First-principles data

According to r2SCAN+rVV10, a freestanding ZrO2 membrane with (001) faces and 6 cation layers, derived from the monoclinic P21/c polymorph (ε∥ = -3% (biaxial), no surface passivation) (remark: not checked against measurements) has an effective coordination number in cation layer 1 (counted from the surface, mean of both faces) of 4.8, an effective coordination number in cation layer 2 (counted from the surface, mean of both faces) of 6.0 and an effective coordination number in cation layer 3 (counted from the surface, mean of both faces) of 6.3.
According to r2SCAN+rVV10, a free-standing (001) slab of antipolar orthorhombic (Pbca) Hf0.5Zr0.5O2 with 6 cation layers (indices in the a, b, c = 10.0, 5.2, 5.1 Å setting, Hf/Zr alternating plane by plane, after adsorption of 5 H2O per side per 53 Å² cell) (remark: not checked against measurements) has an effective coordination number in cation layer 1 (counted from the surface, mean of both faces) of 6.9, an effective coordination number in cation layer 2 (counted from the surface, mean of both faces) of 6.8 and an effective coordination number in cation layer 3 (counted from the surface, mean of both faces) of 6.9.
At the r2SCAN+rVV10 level, a free-standing (100) film of 6 cation layers cut from cubic (Fm-3m) HfO2 (bare, held to its symmetry) (remark: not checked against measurements; keeps its phase only while its symmetry is held) shows an effective coordination number in cation layer 1 (counted from the surface, mean of both faces) of 5.3, an effective coordination number in cation layer 2 (counted from the surface, mean of both faces) of 7.7 and an effective coordination number in cation layer 3 (counted from the surface, mean of both faces) of 7.9.
According to r2SCAN+rVV10, an unsupported (100) slab of rutile TiO2 (space group P42/mnm) containing 6 cation layers (3 adsorbed HCl per face in a 2×2 cell (54 Å²)) (remark: not checked against measurements; sensitive to the arrangement of H) has an effective coordination number in cation layer 1 (counted from the face with the higher vacuum level) of 5.3, an effective coordination number in cation layer 2 (counted from the face with the higher vacuum level) of 5.7, an effective coordination number in cation layer 3 (counted from the face with the higher vacuum level) of 5.9, an effective coordination number in cation layer 4 (counted from the face with the higher vacuum level) of 5.9, an effective coordination number in cation layer 5 (counted from the face with the higher vacuum level) of 5.7 and an effective coordination number in cation layer 6 (counted from the face with the higher vacuum level) of 5.3.